Computed values

We ran DFT-PBEsol on the band of the Si-O stretch of OH bonded to Si (mixed with the motion of the slab's own bonds; bend of OH bonded to Si; 7 modes per cell) at the reacting site after the step Sn-O-H* + HfCl4 → Sn-O-HfCl3* + HCl (earlier: SnCl4 binds at O-H and loses Cl as HCl, then H2O replaces the grafted group's Cl with OH, releasing HCl (three times)) on OH-terminated α-cristobalite SiO2(101) with 4.9 single Si-OH groups per nm² (1.6 nm² surface cell) (remark: such values missed their lab check in r2SCAN+rVV10; the product may have lower forms) and found that its harmonic band position averaged over modes with intensities as weights is 946 cm^-1.